Computed values

At the r²SCAN shifted to the HSE06 gap level, NaEuMo2O8 (sodium europium double molybdate) (I-4) shows a refractive index at 589 nm (across c) of 2.11 and a refractive index at 589 nm (along c) of 2.05.
According to r2SCAN, FeNi2Pd5 (Pbam) has a states at the Fermi level per eV per atom of its element (Fe 3d) of 0.30, a states at the Fermi level per eV per atom of its element (Ni 3d) of 0.94 and a states at the Fermi level per eV per atom of its element (Pd 4d) of 0.41.
According to r²SCAN+rVV10, Pd4Ba3Sb4 (Pmmm) has a mean Bader basin volume (Ba) of 26.7 Å³, a mean Bader basin volume (Pd) of 24.8 Å³ and a mean Bader basin volume (Sb) of 29.6 Å³.
According to r2SCAN, La2BaF8 (C2/m) has an electron density of states mass of 8.1 m_e, an effective density of conduction states at 300 K of 5.8e+20 per cm³, a distance to the next conduction band of 0.01 eV, a hole mass of 3.4 m_e, a hole density of states mass of 6.1 m_e and an effective density of valence states at 300 K of 3.8e+20 per cm³.
According to r2SCAN, YPt3Si (I4mm) has a shear modulus of 64.7 GPa, a Young's modulus of 173 GPa, a Poisson ratio of 0.34, a density of 13.3 g/cm³, a hydrostatic bulk modulus of 180 GPa and a universal anisotropy index of 0.55.
At the r²SCAN+rVV10 level, In2TlI3 (P21/m) shows an electrons per atom (filled shells, Tl 6s) of 1.9, a band centre from the valence band top (filled shells, Tl 6s) of -4.59 eV, an electrons per atom (filled shells, Tl 6p) of 1.1, an electrons per atom (filled shells, In 5s) of 1.8, a band centre from the valence band top (filled shells, In 5s) of -2.94 eV and an electrons per atom (filled shells, In 5p) of 1.1.
At the r2SCAN level, InPt5 (C2/m) shows a states at Fermi level with spin-orbit coupling of 0.86 per eV per atom.
According to r2SCAN, Sn5Pt3La2 (Cmc21) has a mean Bader basin volume (La) of 21.8 Å³, a mean Bader basin volume (Pt) of 25.5 Å³ and a mean Bader basin volume (Sn) of 22.1 Å³.
According to r2SCAN, Ca6Pd2Au (Immm) has a mean Bader basin volume (Ca) of 19.7 Å³, a mean Bader basin volume (Pd) of 42.2 Å³ and a mean Bader basin volume (Au) of 53.2 Å³.
At the r2SCAN level, MnY6S8 (Fm-3m) shows a mean Bader basin volume (Y) of 15.0 Å³, a mean Bader basin volume (Mn) of 11.9 Å³ and a mean Bader basin volume (S) of 28.6 Å³.
At the r2SCAN level, MnP3 (Pnma) shows a field gradient Vzz (Mn) of 4.46 ×10²¹ V/m², a field gradient's asymmetry (Mn) of 0.29, a quadrupole coupling size (Mn) of 35.6 MHz and a highest NQR line (Mn) of 10.5 MHz.
According to r²SCAN+rVV10, Bi3Te4 (R-3m) (remark: elastically unstable) has a density of 7.83 g/cm³.
According to r2SCAN, NiV12Ge3 (Pmmm) has a states at the Fermi level per eV per atom of its element (V 3d) of 1.28, a states at the Fermi level per eV per atom of its element (Ni 3d) of 0.65, a states at the Fermi level per eV per atom of its element (Ge 4s) of 0.016 and a states at the Fermi level per eV per atom of its element (Ge 4p) of 0.18.
At the r²SCAN+rVV10 level, C16H12FeO2Se (P-1) shows a nearest neighbours (H–C) of 1.08 Å, a nearest neighbours (C–O) of 1.15 Å, a nearest neighbours (C–C) of 1.22 Å, a nearest neighbours (Fe–C) of 1.74 Å and a nearest neighbours (C–Se) of 1.81 Å.
According to HSE06, C14H11ClO2 (P-1) has a theoretical band gap of 3.3 eV.
According to HSE06, HgAsO3 (P-31m) has a theoretical least direct gap of 2.86 eV, a theoretical band gap with spin-orbit coupling of 2.54 eV and a theoretical least direct gap with spin-orbit coupling of 2.86 eV.